DFT results

C3Cl3N3 [C2/c] by DFT-LDA → mean electron mass 2.20 electron masses